Calculated properties

YEu4Ba (No. 123) | DFT-r2SCAN (remark: doubtful: it relaxed to a cell whose proportions differ from the given one's by over 8%) | lowest optical phonon at the zone centre (negative if imaginary) 32.83 cm⁻¹
Sn3Pb3Se2Te4 (No. 12), under biaxial strain of +3% in the (010) plane, other dimensions fixed | SevenNet-0 (machine-learned potential) | lowest optical phonon at the zone centre (negative if imaginary) -44.25 cm⁻¹
B3GaP4 (No. 156) | GFN1-xTB (tight binding) | lowest optical phonon at the zone centre (negative if imaginary) 53.29 cm⁻¹
Ta2TiSiC4 (No. 156) | SevenNet-0 (machine-learned potential) | lowest optical phonon at the zone centre (negative if imaginary) 51.49 cm⁻¹
Co3ZrSi2 (No. 191) | HISS | lowest optical phonon at the zone centre (negative if imaginary) -59.07 cm⁻¹
MnP-type platinum monogermanide, under biaxial strain of +3% in the (001) plane, other dimensions fixed | PET-OMat-S (machine-learned potential) | lowest optical phonon at the zone centre (negative if imaginary) -26.74 cm⁻¹
4H-SiC (P63mc) | DFT-PBEsol | lowest optical phonon at the zone centre (negative if imaginary) 187.8 cm⁻¹
Al3CuAuNiZr3 (No. 174) | EAM (force field) | lowest optical phonon at the zone centre (negative if imaginary) 69.63 cm⁻¹
InGa2Al (R-3m) | DFT-PBEsol | lowest optical phonon at the zone centre (negative if imaginary) 12.75 cm⁻¹
ScRbO2 (No. 129) | PET-OMAD-S (machine-learned potential) | lowest optical phonon at the zone centre (negative if imaginary) 76.73 cm⁻¹ | mean lattice thermal conductivity at 300 K 5.028 W/(m K) | lattice thermal conductivity across the c axis at 300 K 6.145 W/(m K) | lattice thermal conductivity along the c axis at 300 K 2.794 W/(m K) | mean lattice thermal conductivity at 300 K with a single isotope of each element 5.048 W/(m K)
CdHgZnTe3 (Pmm2) | PET-OMat-S (machine-learned potential) | lowest optical phonon at the zone centre (negative if imaginary) 21.87 cm⁻¹ | mean lattice thermal conductivity at 300 K 1.469 W/(m K) | mean lattice thermal conductivity at 300 K with a single isotope of each element 1.477 W/(m K)
CdCaBaP2 (No. 36) | PET-MAD-S 1.6 (machine-learned potential) | lowest optical phonon at the zone centre (negative if imaginary) 62.27 cm⁻¹ | mean lattice thermal conductivity at 300 K 2.472 W/(m K) | mean lattice thermal conductivity at 300 K with a single isotope of each element 2.489 W/(m K)
ordered SrTe0.25Se0.75 (No. 123) | r2SCAN+D3(BJ) | lowest optical phonon at the zone centre (negative if imaginary) 44.14 cm⁻¹ | mean electronic relative permittivity 4.909 | long-wavelength refractive index (mean over directions) 2.216 | birefringence (extraordinary less ordinary index) -0.008
SrCaPt3Zn (R3m), -0.75% uniaxial strain along [1-100] | MACE-MPA-0 (machine-learned potential) | lowest optical phonon at the zone centre (negative if imaginary) 72.69 cm⁻¹
Zn2Hg2SSe3 (No. 160) | MACE-MPA-0 (machine-learned potential) | lowest optical phonon at the zone centre (negative if imaginary) 18.14 cm⁻¹
Al4NbLu (No. 216) | DFT-r2SCAN | lowest optical phonon at the zone centre (negative if imaginary) 134.2 cm⁻¹